Pb$_3$SnO$_6$ in #148 by HSE06 hybrid DFT -> computed band-gap energy 1.73 eV
VZn$_3$Ga$_3$ in #166 by HSEsol -> computed band-gap energy 0.00 eV